Simulation summary

According to DFT (r2SCAN), TbBa5Te3 (space group Cm) has a volume of 49.6 Å³/atom.
At the DFT (r2SCAN) level, the (02-21) surface of SrGe2 (space group P-3m1) shows a γ_surf of 0.70 J/m².